Simulation summary

crystal  case  functional  remark  core-level Ni 2p3/2 binding-energy shift (relative to the substrate's own line) [eV]
clean (111) surface of nickel  surface Ni atom (bonded to 9 Ni, and to C of the adsorbate; 0.1 Å above the adsorbate-free surface's top heavy atom; one of 4 alike) beside the adsorbed product of the step CoCp(CO)2 → Co(C5H5)(CO)* + CO*, coverage 1.20 per nm²  RPBE ΔSCF on r2SCAN+rVV10 geometries  its lab check passed, but had no case like this; the product may have lower forms; about the mean of a spin-split line  0.05